DFT results

Calculations on Rb4CdAs2 (R-3m) with DFT-PBEsol yield a Debye temperature ΘD from the average sound velocity of 133.5 K. With hybrid DFT (HSE06), we obtain for Rb2AgBiF6 (Fm-3m, #225) a ρ of 4.897 g/cm³, an average nearest-neighbor distance of 2.476 Å, a length of lattice vector a of 9.346 Å and a mean distance between the bismuth site and the 6 closest atoms of 2.245 Å. Calculations on Co2Ni3Pd3 (P2/m, #10) (+1% uniaxial strain parallel to [010]) with SevenNet-l3i5 (machine-learned potential) yield an average volume per atom of 13 Å³ per atom. Calculations on SrNi3O4 (P4/mmm, #123) with DFT (r2SCAN) yield a calculated band gap Eg of 0.0 eV. With WC, we obtain for AgCu3Al6 (P3m1, #156) an average DOS within approximately ±0.2 eV of the Fermi level of 0.266 states/eV per atom. Calculations on Mn6SSe4Te (P3m1, #156) with MACE-MPA-0 (machine-learned potential) yield a G_Hill of 14.29 GPa, a Hill Young's modulus EH of 38.40 GPa, a C11 of 62.38 GPa, a C12 of 32.79 GPa, a C13 of 29.55 GPa and a C33 of 60.37 GPa. With Stillinger-Weber (force field), we obtain for Zn8S5Se2Te (P3m1) (-1.5% biaxial strain in the (0001) plane) an average volume per atom of 22 Å³ per atom. Calculations on W2ZrS5Te (P3m1, #156) with GFN1-xTB (tight binding) (remark: doubtful: it relaxed to a cell whose proportions differ from the given one's by over 8%) yield an average volume per atom of 19 Å³ per atom.